First-principles data

rhombohedral Pd3TeS2 (#155); MS-PBEl (remark: doubtful: it includes the strain energy of another functional's geometry); E_mix (ref. PdTe and PdS, both P63/mmc) 36.28 meV/atom